- amorphous SiO2 surface with an OH density of 4.1 nm⁻², tricarbonyl(2,3-dimethylbutadiene)ruthenium adsorbed on a full inhibitor layer of acetic acid (bound by AcOH + OH* → C2H3O2* + H2O; 3.4 per nm²), less one molecule per cell,, 1.45 nm² cell: r2SCAN+rVV10 (remark: one patch of a glass that a learned potential made; the slab has a lower form) shortest distance from the molecule's O to the surface's H 2.44 Å, height of the precursor's Ru above the undisturbed layer's top heavy atom 0.7 Å, net Bader charge of the adsorbed molecule 0.01 e
- amorphous Al2O3 surface with an OH density of 7.2 nm⁻², Mo(CO)6 adsorbed on a full inhibitor layer of 2,2,6,6-tetramethyl-3,5-heptanedione (enol) (bound by Hthd + OH* → C11H19O2* + H2O; 1.8 per nm²), less one molecule per cell,, 1.11 nm² cell: r2SCAN+rVV10 (remark: one patch of a glass that a learned potential made; the slab has a lower form) shortest distance from the molecule's O to the surface's H 2.24 Å, height of the precursor's Mo above the undisturbed layer's top heavy atom -0.6 Å, net Bader charge of the adsorbed molecule -0.05 e
- Cu2O(100) with 5.6 bridging OH/nm² (model of native copper oxide), trimethoxy(propyl)silane adsorbed, 1.43 nm² cell: r2SCAN+rVV10 shortest distance from the molecule's O to the surface's H 1.79 Å, net Bader charge of the adsorbed molecule -0.01 e
- amorphous HfO2 surface with an OH density of 6.7 nm⁻², MoO2Cl2 adsorbed on a full inhibitor layer of acetylacetone (enol) (bound by Hacac + OH* → C5H7O2* + H2O; 3.3 per nm²), 1.19 nm² cell: r2SCAN+rVV10 (remark: one patch of a glass that a learned potential made) shortest distance from the molecule's O to the surface's H 2.02 Å, height of the precursor's Mo above the undisturbed layer's top heavy atom 0.6 Å, net Bader charge of the adsorbed molecule -0.07 e
- Mo native oxide, modeled as a-MoO3 with 4.1 OH/nm², tricarbonyl(cycloheptatriene)molybdenum adsorbed, 1.46 nm² cell: r2SCAN+rVV10 (remark: an electron probably moves on adsorption; one patch of a glass that a learned potential made) shortest distance from the molecule's O to the surface's H 1.89 Å, elongation of the molecule's most stretched Mo-C bond on adsorption 4 %, net Bader charge of the adsorbed molecule 0.16 e
- amorphous WO3 with 4.1 OH per nm² (a model of tungsten's native oxide), acetic acid adsorbed, 1.46 nm² cell: r2SCAN+rVV10 (remark: one patch of a glass that a learned potential made) shortest distance from the molecule's O to the surface's H 1.64 Å, shortest distance from the molecule's H to the surface's O 1.75 Å, net Bader charge of the adsorbed molecule 0.05 e
- amorphous Si3N4, surface groups: 4.3 NH2/nm² + 4.3 NH/nm², MoO2Cl2 adsorbed on a full inhibitor layer of pinacolborane (bound by HBpin + H* → BC6H12O2* + H2; 1.7 per nm²), less one molecule per cell,, 1.16 nm² cell: r2SCAN+rVV10 (remark: one patch of a glass that a learned potential made; the slab has a lower form) shortest distance from the molecule's O to the surface's H 2.12 Å, shortest distance from the molecule's Mo to the surface's N 2.25 Å, height of the precursor's Mo above the undisturbed layer's top heavy atom -3.0 Å, net Bader charge of the adsorbed molecule -0.25 e